Relaxed structures from a DFT study of Ga on Al's site near the interface of Al2O3 on GaN(0001)

They can include metastable forms and reference structures, such as a clean host or a free molecule. Learned potentials proposed many of the starting structures, and made any amorphous part.

A periodic cell (Al103Ga151H8N150O158), relaxed in HSE06:
570
Lattice="11.037 11.47 0 -11.92 11.47 0 -0.3313 -0.3754 23.6772" pbc="T T T"
N -3.616 5.5 0.045
N 0.793 10.091 0.041
N -4.058 16.969 0.045
N 0.351 21.559 0.04
N 2.525 4.005 0.082
N -0.523 4.787 0.126
N -3.179 13.929 0.119
N 8.301 13.929 0.118
N 2.084 15.479 0.081
N -0.964 16.257 0.127
N 0.336 1.689 0.198
N 4.748 6.267 0.174
N -4.516 8.556 0.155
N 6.963 8.556 0.156
N -7.575 9.367 0.188
N 3.906 9.367 0.188
N -5.381 11.644 0.237
N 6.099 11.645 0.24
N -0.104 13.161 0.198
N 4.306 17.739 0.174
N 1.685 7.064 0.257
N -1.432 7.835 0.288
N -2.321 10.89 0.28
N 9.156 10.89 0.284
N 1.242 18.535 0.258
N -1.874 19.303 0.294
Ga -8.934 10.629 0.743
Ga 2.547 10.63 0.743
Ga -6.761 12.955 0.675
Ga 4.721 12.958 0.68
Ga -9.762 13.665 0.705
Ga 1.718 13.668 0.705
Ga -4.566 15.21 0.677
Ga 6.916 15.211 0.677
Ga -1.002 3.011 0.774
Ga 1.225 5.245 0.803
Ga -1.9 6.006 0.802
Ga -4.923 6.752 0.774
Ga 3.482 7.577 0.82
Ga 0.343 8.359 0.834
Ga -5.811 9.83 0.828
Ga 5.669 9.831 0.829
Ga -0.512 11.341 0.8
Ga -1.444 14.481 0.774
Ga -7.61 15.941 0.753
Ga 3.87 15.942 0.754
Ga 0.783 16.716 0.804
Ga -2.343 17.475 0.804
Ga -5.364 18.223 0.774
Ga 3.039 19.046 0.822
Ga -0.1 19.829 0.836
Ga -0.954 22.809 0.8
Ga -2.793 9.085 0.882
Ga 8.685 9.085 0.885
Ga -3.619 12.201 0.852
Ga 7.861 12.203 0.854
N 2.113 2.205 2.676
N -0.975 2.976 2.725
N 4.306 4.493 2.715
N 1.228 5.266 2.745
N -4.948 6.79 2.733
N 6.53 6.79 2.733
N -8.939 10.625 2.709
N 2.541 10.626 2.708
N -0.525 11.378 2.741
N -6.736 12.916 2.666
N 4.745 12.916 2.668
N 1.672 13.676 2.676
N -1.418 14.446 2.724
N -4.525 15.202 2.677
N 6.955 15.202 2.677
N 3.865 15.964 2.716
N 0.786 16.737 2.746
N -0.966 22.847 2.742
N -1.865 6.019 2.752
N 3.437 7.567 2.757
N 0.354 8.334 2.769
N -2.755 9.094 2.805
N 8.723 9.094 2.808
N -5.831 9.858 2.764
N 5.649 9.858 2.765
N -3.631 12.164 2.778
N 7.848 12.165 2.781
N -2.307 17.488 2.754
N 2.995 19.037 2.758
N -0.088 19.804 2.771
Ga -8.488 12.409 3.344
Ga 2.992 12.41 3.343
Ga -6.28 14.689 3.333
Ga 5.199 14.69 3.334
Ga 0.354 1.7 3.361
Ga 2.549 3.979 3.362
Ga -0.536 4.753 3.388
Ga -3.637 5.502 3.36
Ga 4.763 6.276 3.358
Ga 1.673 7.047 3.394
Ga -1.42 7.806 3.389
Ga -4.522 8.571 3.404
Ga 6.957 8.571 3.406
Ga -7.61 9.361 3.373
Ga 3.869 9.361 3.372
Ga 0.797 10.116 3.401
Ga -2.299 10.886 3.397
Ga 9.18 10.886 3.4
Ga -5.412 11.658 3.367
Ga 6.068 11.659 3.369
Ga -0.087 13.171 3.359
Ga -3.194 13.958 3.37
Ga 8.286 13.958 3.372
Ga 2.107 15.45 3.362
Ga -0.978 16.223 3.388
Ga -4.079 16.972 3.361
Ga 4.321 17.747 3.359
Ga 1.231 18.517 3.395
Ga -1.862 19.276 3.391
Ga 0.354 21.585 3.403
N 0.348 1.694 5.319
N 2.54 3.984 5.321
N -0.535 4.75 5.341
N -3.629 5.518 5.312
N 4.759 6.291 5.312
N 1.665 7.043 5.341
N -1.415 7.808 5.339
N -4.512 8.589 5.346
N 6.967 8.588 5.348
N -7.612 9.358 5.324
N 3.867 9.357 5.323
N 0.785 10.107 5.344
N -2.293 10.882 5.344
N 9.186 10.882 5.348
N -5.402 11.654 5.316
N 6.077 11.653 5.318
N -8.496 12.407 5.303
N 2.983 12.408 5.303
N -0.093 13.165 5.317
N -3.18 13.942 5.325
N 8.3 13.942 5.328
N -6.277 14.696 5.294
N 5.202 14.696 5.295
N 2.099 15.455 5.32
N -0.977 16.221 5.341
N -4.071 16.988 5.312
N 4.318 17.761 5.312
N 1.223 18.513 5.343
N -1.857 19.279 5.341
N 0.343 21.577 5.347
Ga 4.314 4.501 5.926
Ga -4.948 6.796 5.949
Ga -6.734 12.919 5.948
Ga 4.746 12.919 5.948
Ga 3.874 15.971 5.926
Ga -0.087 -0.083 5.994
Ga 2.104 2.202 5.975
Ga -0.969 2.964 5.979
Ga 1.225 5.261 5.988
Ga -1.867 6.024 5.964
Ga 6.53 6.796 5.95
Ga -8.046 7.568 5.952
Ga 3.433 7.568 5.951
Ga 0.345 8.322 5.984
Ga -2.733 9.092 5.971
Ga 8.746 9.093 5.974
Ga -5.844 9.871 5.957
Ga 5.635 9.871 5.958
Ga -8.934 10.631 5.975
Ga 2.546 10.631 5.973
Ga -0.528 11.387 5.989
Ga -3.631 12.153 5.958
Ga 7.848 12.153 5.962
Ga 1.663 13.673 5.972
Ga -1.411 14.434 5.976
Ga -4.514 15.209 5.95
Ga 6.965 15.209 5.951
Ga 0.784 16.732 5.988
Ga -2.309 17.495 5.965
Ga -0.096 19.792 5.987
N 2.096 2.202 7.936
N -0.959 2.953 7.94
N -4.065 3.742 7.9
N 4.311 4.513 7.87
N -1.871 6.021 7.914
N -4.938 6.815 7.893
N 6.54 6.815 7.895
N -8.052 7.575 7.901
N 3.427 7.574 7.9
N 0.347 8.313 7.938
N -2.714 9.091 7.92
N -5.847 9.883 7.903
N 5.632 9.883 7.905
N -8.946 10.631 7.923
N 2.534 10.631 7.921
N -11.994 11.377 7.95
N -0.515 11.377 7.945
N -3.628 12.143 7.91
N 7.852 12.141 7.915
N -6.746 12.923 7.895
N 4.734 12.923 7.894
N 1.655 13.673 7.933
N -1.402 14.424 7.937
N -4.508 15.212 7.899
N 3.871 15.983 7.87
N -2.313 17.493 7.915
N -0.094 19.784 7.941
N -3.155 20.562 7.924
N 1.217 5.26 7.959
N 0.776 16.731 7.959
Ga -2.741 2.455 8.537
Ga 2.57 3.979 8.543
Ga -6.71 6.301 8.488
Ga 4.768 6.3 8.489
Ga -4.502 8.618 8.51
Ga 6.978 8.618 8.513
Ga -7.615 9.366 8.537
Ga 3.864 9.365 8.536
Ga -5.408 11.674 8.549
Ga -3.183 13.926 8.534
Ga -6.287 14.707 8.502
Ga 5.193 14.707 8.502
Ga 2.13 15.45 8.541
Ga 0.349 1.671 8.63
Ga -0.574 4.749 8.578
Ga -3.636 5.53 8.555
Ga 1.677 7.056 8.572
Ga -1.413 7.789 8.578
Ga -10.688 10.085 8.612
Ga 0.791 10.084 8.605
Ga -2.285 10.882 8.568
Ga 9.194 10.881 8.576
Ga 6.07 11.674 8.553
Ga -8.498 12.403 8.583
Ga 2.981 12.404 8.579
Ga -0.092 13.143 8.622
Ga -1.015 16.22 8.576
Ga -4.077 16.999 8.555
Ga 1.236 18.527 8.574
Ga -1.854 19.26 8.582
N -6.696 6.322 10.41
N 4.782 6.321 10.412
N -4.49 8.67 10.441
N 6.989 8.67 10.445
N -6.29 14.73 10.428
N 5.19 14.729 10.428
N -2.738 2.46 10.473
N 2.599 3.979 10.505
N -3.664 5.536 10.517
N -1.41 7.755 10.532
N -7.626 9.379 10.477
N 3.853 9.377 10.477
N -2.262 10.889 10.514
N 9.219 10.888 10.524
N -5.431 11.721 10.496
N 6.045 11.721 10.501
N -8.522 12.4 10.539
N 2.957 12.401 10.533
N -3.18 13.931 10.47
N 2.159 15.449 10.503
N -4.106 17.006 10.517
N -1.849 19.225 10.536
N 0.346 1.639 10.629
N -0.604 4.747 10.553
N 1.699 7.03 10.556
N -10.674 10.02 10.577
N 0.804 10.021 10.569
N -0.096 13.113 10.618
N -1.044 16.218 10.551
N 1.257 18.501 10.558
Ga -4.087 3.722 11.048
Ga 1.222 5.219 11.004
Ga -4.53 15.192 11.047
Ga 0.782 16.689 11.003
Ga -1.005 2.932 11.142
Ga 4.375 4.559 11.073
Ga -4.965 6.875 11.065
Ga 6.513 6.873 11.065
Ga -7.987 7.59 11.08
Ga 3.491 7.588 11.082
Ga -2.705 9.112 11.08
Ga 8.774 9.111 11.087
Ga -5.847 9.926 11.055
Ga 5.632 9.925 11.058
Ga -1.447 14.404 11.137
Ga 3.936 16.029 11.07
Ga 2.123 2.218 11.208
Ga 0.339 8.238 11.241
Ga -8.939 10.617 11.207
Ga 2.54 10.617 11.197
Ga -3.638 12.147 11.16
Ga 7.84 12.146 11.164
Ga -6.77 12.994 11.16
Ga 4.705 12.996 11.164
Ga 1.681 13.688 11.198
Ga -0.101 19.708 11.25
Ga -1.945 6.025 11.269
Ga -11.987 11.271 11.294
Ga -0.511 11.277 11.275
Ga -2.386 17.494 11.268
H -3.592 12.112 12.7
H 7.879 12.112 12.704
O 1.093 5.036 12.836
O -4.889 7.396 12.828
O 6.589 7.392 12.829
O 0.653 16.5 12.835
O -7.59 7.514 12.88
O 3.883 7.507 12.884
O -2.4 8.968 12.911
O -6.144 10.001 12.871
O 5.33 9.993 12.874
O -7.109 13.398 12.933
O 4.354 13.415 12.936
O -4.608 14.848 12.871
O 6.872 14.847 12.871
O -7.17 16.243 12.925
O 4.319 16.249 12.919
O -2.84 20.433 12.916
O 1.393 13.924 13.041
O 1.837 2.469 13.05
O -1.089 3.011 13.079
O -2.445 6.142 13.131
O 0.219 7.854 13.149
O -0.251 10.732 13.072
O -8.921 10.841 13.095
O 2.561 10.852 13.082
O -1.529 14.478 13.076
O -2.886 17.608 13.131
O -0.684 22.177 13.091
O -0.213 19.322 13.16
Al -3.332 7.681 13.658
Al -6.325 14.772 13.742
Al 5.16 14.779 13.743
Al -3.774 19.146 13.658
Al 0.502 3.597 13.788
Al -6.177 8.389 13.8
Al 5.299 8.381 13.802
Al 0.065 15.06 13.786
Al -2.761 2.906 13.886
Al 4.023 6.076 13.92
Al 0.831 6.384 13.936
Al -7.309 10.896 13.933
Al 4.165 10.889 13.935
Al -3.201 14.377 13.88
Al 3.592 17.551 13.91
Al 0.395 17.848 13.937
Al -0.909 9.221 14.043
Al -1.347 20.674 14.064
Al -10.349 11.136 14.308
Al 1.128 11.173 14.274
Al -9.1 13.874 14.546
Al 2.399 13.877 14.525
O -3.272 12.806 14.746
O 8.209 12.802 14.748
O -0.296 5.245 14.827
O 2.421 6.207 14.766
O -4.506 8.626 14.846
O 6.971 8.622 14.848
O -0.732 16.706 14.826
O 1.991 17.672 14.752
Al -2.148 5.745 14.912
Al -2.583 17.21 14.91
O -7.221 9.425 14.969
O 4.25 9.418 14.971
O -6.394 11.942 15.011
O 5.083 11.94 15.007
O -7.807 15.047 15.007
O 3.681 15.055 15.004
O -6.392 6.871 15.053
O 5.088 6.866 15.054
O -1.844 7.628 15.105
O -2.276 19.094 15.1
O 0.412 0.784 15.17
O -2.506 4.024 15.18
O 0.704 9.636 15.156
O 9.443 10.246 15.208
O -2.033 10.255 15.2
O -8.888 12.221 15.228
O 2.593 12.225 15.218
O -0.029 12.26 15.172
O -5.27 14.449 15.222
O 6.215 14.447 15.221
O -2.951 15.493 15.176
O 0.265 21.095 15.235
O 1.333 3.149 15.365
Al -1.78 11.981 15.363
Al 9.698 11.971 15.362
O 0.912 14.617 15.352
Al -4.902 12.644 15.583
Al 6.577 12.641 15.584
O -3.957 5.942 15.66
O -4.392 17.414 15.661
Al -3.505 9.638 15.932
Al 7.967 9.639 15.933
Al -4.976 7.328 16.119
Al 6.507 7.324 16.119
Al -4.016 4.222 16.29
Al -4.457 15.693 16.286
Al 2.412 6.468 16.523
O -4.216 11.092 16.546
O 7.253 11.091 16.546
Al -7.424 12.308 16.499
Al 4.053 12.31 16.497
Al 1.984 17.963 16.501
Al 0.613 1.962 16.638
Al -0.175 5.045 16.628
Al 0.183 13.45 16.635
Al -0.599 16.542 16.629
Al -7.408 9.159 16.656
Al 4.086 9.151 16.66
Al -7.569 15.416 16.734
Al 3.902 15.426 16.731
O -1.158 1.427 16.84
O -8.891 8.218 16.838
O -1.595 12.927 16.831
O 0.749 6.449 16.936
O 2.622 8.186 16.873
Ga 0.978 9.154 16.882
O 0.307 17.977 16.884
Al 0.53 20.557 16.888
O -1.758 5.822 16.96
Al -1.875 7.604 17.029
O -2.188 17.297 16.96
Al -2.302 19.079 17.017
O -3.52 8.276 17.079
O 7.973 8.277 17.076
O -5.77 12.9 17.199
O 5.703 12.899 17.197
O -6.155 8.054 17.348
O -8.103 13.827 17.297
O 3.372 13.834 17.295
O 3.24 5.199 17.42
O 5.342 8.054 17.353
O -5.994 15.981 17.374
O 5.479 15.984 17.373
O 2.788 16.686 17.411
O -1.157 20.369 17.439
O -0.039 3.537 17.512
O -0.768 8.928 17.451
O 3.969 10.747 17.455
O -7.505 10.751 17.459
O -0.438 15.035 17.507
O -2.974 3.815 17.774
O -3.411 15.292 17.77
Al -1.912 2.456 18.024
Al -2.365 13.927 18.026
Al -4.772 11.827 18.066
Al 6.703 11.829 18.068
O -10.426 12.859 18.121
O 1.047 12.865 18.126
O -9.933 9.849 18.474
O 1.592 9.884 18.542
Al -2.418 5.351 18.701
O -3.426 12.65 18.75
Al -2.857 16.828 18.698
O 8.05 12.651 18.75
O -1.787 7.208 19.003
Al -8.618 13.792 18.984
Al 2.876 13.804 18.99
O -2.225 18.687 19.001
Al -6.413 7.683 19.064
Al 5.075 7.678 19.068
Al -1.219 9.308 19.146
Al -1.655 20.773 19.12
O -5.578 10.798 19.247
O 5.896 10.794 19.245
Al -10.397 11.445 19.207
Al 1.083 11.473 19.238
Al -6.027 16.108 19.201
Al 5.451 16.112 19.198
O -0.636 11.023 19.337
O -1.081 22.488 19.319
Al 0.304 3.461 19.388
O 2.129 3.673 19.354
Al 2.933 5.313 19.379
O -6.831 6.015 19.418
O 4.652 6.012 19.422
O -7.74 8.814 19.426
O 3.752 8.806 19.443
O -2.805 10.127 19.38
O 8.675 10.119 19.37
Al 4.071 10.65 19.355
Al -7.396 10.652 19.356
Al -0.13 14.94 19.38
O 1.698 15.15 19.358
O -1.212 16.43 19.449
Al 2.486 16.796 19.376
O -0.925 2.193 19.509
O -0.773 4.953 19.452
O 1.681 6.637 19.477
O -1.365 13.673 19.5
O 1.227 18.116 19.458
O -8.535 12.071 19.6
O 2.951 12.089 19.61
O -3.945 5.201 19.71
Al 1.946 8.438 19.666
Al -2.066 11.977 19.687
Al 9.409 11.969 19.683
O -7.116 14.749 19.679
O 4.371 14.751 19.682
O -4.383 16.671 19.709
Al 1.492 19.919 19.654
Al -0.196 6.659 19.809
Al -0.644 18.136 19.818
O -4.993 8.105 19.946
O 6.493 8.102 19.949
Al -4.378 9.696 19.879
Al 7.101 9.696 19.877
O 0.112 8.492 20.074
O -0.336 19.97 20.085
O -10.343 11.187 21.139
O 1.135 11.207 21.157
O 0.535 3.623 21.315
O 3.054 5.127 21.306
O -7.508 10.622 21.323
O 3.968 10.625 21.325
O 0.095 15.098 21.311
O 2.604 16.612 21.305
O -2.608 12.105 21.417
O 8.869 12.1 21.416
O -5.189 13.572 21.355
O 6.29 13.574 21.359
O -9.446 8.651 21.472
O 2.032 8.658 21.48
O -6.113 16.246 21.539
O 5.362 16.251 21.542
O -2.517 3.86 21.591
O -0.7 6.315 21.554
O -4.243 9.759 21.646
O 7.234 9.761 21.645
O -8.518 13.752 21.55
O 2.966 13.764 21.558
Al -6.683 14.418 21.564
Al 4.8 14.423 21.57
O -2.958 15.329 21.592
O -1.144 17.786 21.558
Al -3.877 5.131 21.656
O -3.462 6.923 21.729
O -6.654 7.644 21.75
O -1.45 9.263 21.735
Al -8.761 11.924 21.677
Al 2.726 11.934 21.685
Al -4.318 16.601 21.656
O -3.903 18.391 21.732
O -1.896 20.731 21.747
O 4.827 7.642 21.753
Al 0.477 9.602 21.772
Al 0.03 21.063 21.768
Al 2.234 3.641 21.868
Al -0.871 4.52 21.919
Al -4.852 8.069 21.895
Al 6.629 8.069 21.895
Al -3.578 13.609 21.911
Al 7.904 13.607 21.909
Al 1.794 15.119 21.867
Al -1.312 15.989 21.92
Al 4.479 5.896 21.989
Al -7.821 9.005 22.01
Al 3.662 9.007 22.009
Al 4.034 17.37 21.991
Al -1.85 7.524 22.139
Al -2.716 10.478 22.138
Al 8.761 10.476 22.142
Al -2.295 18.995 22.146
H -0.017 1.294 22.857
H 1.349 6.716 22.916
H -5.676 11.237 22.896
H 5.804 11.239 22.898
H -0.456 12.765 22.857
H 0.907 18.187 22.918
N -8.829 11.983 23.654
N 2.654 11.987 23.659
N -6.662 14.338 23.657
N 4.819 14.34 23.66
